Computed values

| Compound | System | Theory | I-F distance (center to ligand) [Å] | F-I-F angle [degrees] |
|---|---|---|---|---|
| gaseous IF2⁺ | singlet, cation of: iodine difluoride | ωB97X-D3(BJ) | 1.824 | 96 |